Calculated properties

compound & case & theory & remark & result \\
\hline
clean, distorted cubic TaN(100) surface & surface Ta atom (bonded to 5 N and H; 0.7 Å below the adsorbate-free surface's top heavy atom) beside intact adsorbed Ta(NMe2)5, coverage 0.65 per nm² & RPBE ΔSCF on r2SCAN+rVV10 geometries & its lab check passed, but had no case like this; the thin slab distorts; the surface is metastable, as it has a lower form; partly dissociated, with a bond stretched by over 18%; the slab is probably too thin, so it may be 0.4 eV off & tantalum 4f7/2 core-electron binding energy shift (ΔCEBE) from the same level in the substrate -0.13 eV \\
rearranged form of amorphous SiO2 with F & one impact of a neutral 5 eV Cl atom, incident along the normal, on a line that passes 0.56 Å from F 1.4 Å below the top and 0.92 Å from Si 2.3 Å below the top, slab at 0 K, depths below the host's highest atom, negative above it & r2SCAN molecular dynamics & the total energy wasn't well conserved; one trajectory, not a mean; a learned potential made the glass & Ek(projectile) at t = 1.3 fs 5.05 eV; Ek(projectile) at t = 13.3 fs 5.04 eV; Ek(projectile) at t = 25.5 fs 4.29 eV; Ek(projectile) at t = 36.1 fs 1.76 eV; Ek(projectile) at t = 44.8 fs 0.63 eV; Ek(projectile) at t = 82.2 fs 0.58 eV \\
a-HfO2 (6.7 OH/nm²) & C atom (bonded to O and 3 C) of intact adsorbed tBuOH, coverage 0.84 per nm² & r2SCAN+rVV10 & one small patch, and a learned potential made the glass & length of the C–O bond 1.46 angstrom; bond length d(C-C) 1.52 angstrom; perpendicular height above the outermost heavy atom of the adsorbate-free substrate -0.3 angstrom \\
Ti→W substitution at the coincident-site-lattice interface of C54 TiSi2(001) and two-layer graphene & one solute atom per 0.59 nm², matched at 1:4 surface cells, rotated by 0.1°, graphene strained by -2.8% and -3.4%, with a the shortest axis and c the longest & RPBE+D4 & the same calculation in r2SCAN missed its lab check; an idealized interface, with no sites tried inside the graphene; the fracture surfaces are metastable & solute-induced change in the work of separation per solute atom in the Rice-Wang model, solute on the TiSi2 side after fracture (negative = embrittling) -0.19 eV \\
adsorbate-free Cu (111) facet & C atom (bonded to 2 H, N and C) of intact adsorbed (3-aminopropyl)triethoxysilane, coverage 0.67 per nm² & r2SCAN on r2SCAN+rVV10 geometries & - & net Bader charge of the carbon atom in the ground state 0.29 e; q_Bader(C) with the core hole (hole charge included) -0.76 e; gain in QTAIM electron population of the adsorbate due to the core hole (exaggerates the charge transfer) 0.38 \\
O interstitial near the amorphous HfO2/amorphous Al2O3 interface & 0.9 Å into the amorphous HfO2 from interface 1, bonded to 1 Hf + 1 O at charge +2, bonded to 2 Al + 1 Hf at charge -2 & HISS & one site in one model; a metastable level in HSE06; not converged with the cell's size; its depth differs with its charge; the same calculation in HSE06 missed its lab check & Et − Ev (-1/-2), a-HfO2 1.61 eV \\
crystalline ZnSe (F-43m) containing 6.25 Cu_Zn impurities per hundred Zn sites (1.4×10²¹ cm⁻³) & periodic array of neutral dopants, at the undoped r2SCAN lattice, no spin-orbit coupling & HSE06 on r2SCAN geometries & not checked against measurements & valence-band shift ΔEv relative to the undoped crystal, aligned at the host cores 0.250 eV; remaining spectral weight at the top of the valence band 79 %; Cu contribution to the valence band maximum 15 %; host-core-aligned shift of the conduction band minimum (CBM) with doping 0.075 eV; spectral weight PKm(k) of the conduction band edge state 99 %; percentage contribution of copper to the conduction band minimum (CBM) 1.8 % \\
interstitial Ga near the interface of amorphous HfO2 on amorphous In3GaZn2O8 & 7.0 Å into the amorphous In3GaZn2O8 from interface 2, bonded to 4 O at charge +3 & HISS & one site in one model; shallow levels aren't counted & thermodynamically stable charge state for all Fermi levels in the gap of amorphous In3GaZn2O8 3 e \\